Ruddlesden–Popper Ba3Sn2O7 | an estimate of the branch point (r²SCAN) | branch-point energy E_BP above the valence-band edge 2.71 eV
MgGa2GeO6 (P21/c) | an estimate of the branch point (r²SCAN) | branch-point energy E_BP above the valence-band edge 2.84 eV
chalcopyrite ZnSiAs2 (I-42d) | an estimate of the branch point (r²SCAN+rVV10) | branch-point energy E_BP above the valence-band edge 0.14 eV
chalcopyrite Ga0.5Al0.5As | an estimate of the branch point (r²SCAN+rVV10) | branch-point energy E_BP above the valence-band edge 0.53 eV
ordered Ga0.5Al0.5P (P-4m2) | an estimate of the branch point (r²SCAN+rVV10) | branch-point energy E_BP above the valence-band edge 0.70 eV
TlSe-type thallium indium diselenide | an estimate of the branch point (r²SCAN) | branch-point energy E_BP above the valence-band edge 0.57 eV
ordered Mg0.25Zn0.75Se (I-42m) | an estimate of the branch point (r²SCAN) | branch-point energy E_BP above the valence-band edge 1.51 eV
beta-strontium orthosilicate (P21/c) | an estimate of the branch point (r²SCAN) | branch-point energy E_BP above the valence-band edge 3.05 eV
Mg2ZnSe2S (Cmc21) | an estimate of the branch point (r²SCAN) | branch-point energy E_BP above the valence-band edge 1.94 eV
Mg2CdSe3 (Cc) | an estimate of the branch point (r²SCAN) | branch-point energy E_BP above the valence-band edge 1.87 eV
TlInGa2Se4 (I422) | an estimate of the branch point (r²SCAN) | branch-point energy E_BP above the valence-band edge 0.42 eV
hawleyite (cadmium(II) sulfide) | an estimate of the branch point (r²SCAN) | branch-point energy E_BP above the valence-band edge 1.51 eV